{"compound": "WO2", "space_group": "R3m", "method": "rVV10", "second-order elastic constant C33 [GPa]": 65.85, "second-order elastic constant C44 [GPa]": 13.60}
{"compound": "Ca3TiCAs2", "space_group": "P-6m2", "method": "SevenNet-l3i5 (machine-learned potential)", "remark": "doubtful: it relaxed to a cell whose proportions differ from the given one's by over 8%", "arithmetic mean of the Voigt and Reuss shear moduli [GPa]": 13.77, "VRH-averaged elastic modulus E [GPa]": 38.57, "second-order elastic constant C11 [GPa]": 76.04, "second-order elastic constant C12 [GPa]": 67.88, "second-order elastic constant C13 [GPa]": 45.20, "second-order elastic constant C33 [GPa]": 115.2}
{"compound": "Al3B5N8", "space_group": "Cm", "method": "PBEsol+D3(BJ)", "electron effective mass [m_0]": 0.40}
{"compound": "intermetallic MnNi2", "space_group": "I4/mmm", "method": "WC", "magnetization M [μB per atom]": 1.44}
{"compound": "titanium hafnium tantalum silicide (Ti2HfTa2Si5)", "space_group": "R3m", "method": "PBE+SOC", "average DOS within approximately ±0.2 eV of the Fermi level [states/eV per atom]": 0.570}
{"compound": "Nb3S5Te", "system": "2D sheet", "method": "PBEsol", "average DOS within approximately ±0.2 eV of the Fermi level [states/eV per atom]": 0.876}
{"compound": "SnSb2S2Te2", "space_group": "I-4m2", "method": "PBE", "formation energy from the elements [eV atom⁻¹]": -0.05}
{"compound": "zirconium chromium nitride (ZrCrN2)", "space_group": "P4/mmm", "method": "r²SCAN", "V/N [Å³/atom]": 10.9}